[PBE0-D3(BJ)/SMD//B3LYP-D4] aqueous-phase reaction of OH⁻ with GeH2(OH)-GeH3 (Ge cluster model) that breaks the Ge-Ge bond, 3 further explicit waters, etchant at 1 mol/L, associative path (remark: this method missed its lab check): Gibbs energy of the product complex relative to the separated reactants (25 °C) = 23.4 kJ/mol
[TASK on r²SCAN+rVV10 geometries] short-circuited SrRuO3/PbTiO3/SrRuO3 (001) capacitor with a tetragonal P4mm film and RuO2-terminated electrodes, 9 cation planes thick, ending in PbO, cubic perovskite SrRuO3 strained to fit the film, abrupt single-domain model (remark: the same calculation in HSE06 missed its lab check; the film is so thin that its interfaces distort its middle): electron barrier (interface that the polarization points away from) = 1.15 eV, electron barrier (interface that the polarization points toward) = 0.48 eV, hole barrier (interface that the polarization points away from) = 1.24 eV, hole barrier (interface that the polarization points toward) = 1.92 eV
[rev-vdW-DF2//r²SCAN+rVV10] α-AlF3(01-12) with one added AlF3 unit, reaction Al(acac)* + F* + Sn(acac)2(g) → Al(acac)2* + SnF(acac)(g) at the added Al atom (originally bonded to 5 F), 1.92 nm² cell (remark: not checked against measurements; a state may be metastable): reaction energy of the ligand's uptake = -0.85 eV
[r²SCAN+rVV10//rev-vdW-DF2] CH3C(N)NC(CH)O(ads) → CH3C(N)N(ads) + CHCO(ads) on Cu(111) (remark: not checked against measurements): reaction energy (each species adsorbed separately) = 0.68 eV
[harmonic transition-state theory on rev-vdW-DF2] reaction Co(Me-amd)2* → Co(Me-amd)* + Me-amd* on Co/Si-terminated CoSi(100), Me-amd: N,N'-dimethylacetamidinate (remark: this method missed its lab check on barriers; the barrier may be far too high, as the path may not begin at the reactant's lowest pose; DFT didn't follow the whole path): log10 of the forward rate constant in s⁻¹ (200 °C) = -1.8, log10 of the forward rate constant in s⁻¹ (300 °C) = 0.9, log10 of the forward rate constant in s⁻¹ (400 °C) = 2.8, log10 of the backward rate constant in s⁻¹ (300 °C, per site at unit coverages) = -1.0, log10 of the reaction probability per collision from the gas (300 °C) = 0.0
[PBE0-D3(BJ)] gas-phase reaction SeH(SiH3) → SeH + SiH3: Se-Si distance to the leaving ligand in the reactant = 2.277 Å, total Wiberg-Mayer bond order to the leaving ligand = 1.02, relaxed force constant of the bond that breaks = 205 N/m, Bader charge on the leaving ligand in the reactant = 0.62 e, electronic dissociation energy to unrelaxed fragments = 334 kJ/mol
[r²SCAN-D4//ωB97X-D3(BJ)] gaseous FeF(CO)2, name: dicarbonylfluoroiron (remark: not checked against measurements; a ground state's spin is unsure): vertical ionization energy = 8.51 eV, adiabatic ionization energy = 8.18 eV, vertical electron affinity = 1.77 eV, adiabatic electron affinity = 2.32 eV
[r²SCAN+rVV10] polar orthorhombic (Pca21) Hf0.5Zr0.5O2, (111) film at 0% biaxial strain, one quasi-random Hf16Zr16O64 cell, uniform polarization reversal through the tetragonal structure: mean travel of the anions relative to the cations = 0.575 Å, effective charge of an anion over its travel = -1.96 e